Calculated properties

At the DFT (PBEsol) level, SrAg2O2 (I41/amd) shows a mean electron effective mass of 0.99 electron masses.

According to PBE+D3(BJ), a nanosheet of SnSSe (No. 156) (5 layers) has a mean electron effective mass of 0.36 electron masses.

According to r2SCAN+D3(BJ), Hf₂ZrS₄Se₂ (No. 8) (remark: doubtful) has a mean electron effective mass of 0.62 electron masses.

According to DFT (PBEsol), AlRhTa2O8 (Imm2) (remark: doubtful) has a mean electron effective mass of 0.64 electron masses.

At the LAK level, rucklidgeite (PbBi₂Te₄) shows a mean electron effective mass of 0.16 electron masses.

According to DFT (PBEsol), GeSiAs₂O (No. 9) has a mean electron effective mass of 0.34 electron masses.

At the DFT (r2SCAN) level, SrHfSi₃O₉ (No. 188) shows a mean electron effective mass of 0.52 electron masses.

According to DFT (PBEsol), a nanosheet of Mo₃WSe₆Te₂ has a mean electron effective mass of 0.62 electron masses.